At the PW91 level, ZnCu7 in P2/m, monoclinic (under biaxial strain of -0.8% in the (001) plane) (remark: doubtful: it includes the strain energy of another functional's geometry) shows an elastic strain energy of 0.696 meV per atom.
At the DFT (PBEsol) level, Cr2WAlN4 in P3m1 (remark: doubtful) shows a theoretical density of 8.873 g/cc, a mean nearest-neighbor separation of 2.035 Å, a unit-cell parameter a of 2.783 Å, a lattice constant c of 20.69 Å and a ⟨d⟩ from the Al site to its 6 NNs of 2.007 Å.